LDA predicts that Sr-doped layered hexagonal ZnO (4.17% of cation sites, layers held flat) (stress-free, Zn46Sr2O48 SQS supercell, one configuration) (remark: not checked against measurements) has an energy relative to the wurtzite phase of 129.3 meV per formula unit.
LDA gives Be-doped rocksalt Al0.67Sc0.33N with 6.25% cation substitution and charge-compensating vacancies on 2.08% of the nitrogen sites (stress-free, Al29Sc16Be3N47 SQS supercell, one configuration) (remark: the same calculation in r2SCAN+rVV10 missed its lab check) an energy relative to the wurtzite phase of 15.4 meV per formula unit.
HSE06 on r2SCAN+rVV10 geometries gives B1-phase AlN with Yb occupying 8.33% of cation sites (stress-free, Al44Yb4N48 SQS supercell, one configuration) (remark: the same calculation in r2SCAN+rVV10 missed its lab check) an energy relative to the wurtzite phase of 313.1 meV per formula unit.
LDA gives (Be, O)-codoped GaN in the layered hexagonal structure (buckling fixed at zero, 2.08% cation and 2.08% anion substitution, respectively) (stress-free, Ga47BeN47O SQS supercell, one configuration) (remark: not checked against measurements) an energy relative to the wurtzite phase of 473.6 meV per formula unit.
r2SCAN+rVV10 gives ZB AlN containing 33.3% yttrium (cation basis) (stress-free, Al32Y16N48 SQS supercell, one configuration) (remark: not checked against measurements) an energy relative to the wurtzite phase of 99.2 meV per formula unit.
r2SCAN gives h-BN-like Al0.75Sc0.25N with 12.5% Si and 4.17% compensating vacancies on the cation sublattice, constrained to be planar (stress-free, Al28Sc12Si6N48 SQS supercell, one configuration) (remark: not checked against measurements) an energy relative to the wurtzite phase of 173.3 meV per formula unit.
r2SCAN predicts that B1-phase AlN with B occupying 2.08% of cation sites (stress-free, Al47BN48 SQS supercell, one configuration) (remark: the same calculation in r2SCAN+rVV10 missed its lab check) has an energy relative to the wurtzite phase of 365.0 meV per formula unit.
r2SCAN predicts that ZB Al0.75Sc0.25N containing 8.33% lanthanum (cation basis) (stress-free, Al32Sc12La4N48 SQS supercell, one configuration) (remark: not checked against measurements) has an energy relative to the wurtzite phase of 102.3 meV per formula unit.
HSE06 on r2SCAN+rVV10 geometries predicts that Ge-doped zinc-blende AlN (6.25% of cation sites) with 2.08% compensating cation vacancies (stress-free, Al44Ge3N48 SQS supercell, one configuration) (remark: not checked against measurements) has an energy relative to the wurtzite phase of 53.8 meV per formula unit.
r2SCAN+rVV10 gives layered hexagonal (held flat) AlN with Mg on 2.08% of the cation sites and O on 2.08% of the anion sites (stress-free, one quasi-random Al47MgN47O cell) (remark: not checked against measurements) an energy relative to the wurtzite phase of 206.0 meV per formula unit.
r2SCAN+rVV10 gives NaCl-type GaN with 8.33% Ca and 8.33% Hf substitution on the cation sublattice (stress-free, Ga40Ca4Hf4N48 SQS supercell, one configuration) (remark: this method missed its lab check) an energy relative to the wurtzite phase of 597.8 meV per formula unit.
PBEsol gives zinc blende GaN with Mg on 8.33% of the cation sites and Si on 8.33% of the cation sites (stress-free, one quasi-random Ga40Mg4Si4N48 cell) (remark: not checked against measurements) an energy relative to the wurtzite phase of -8.7 meV per formula unit.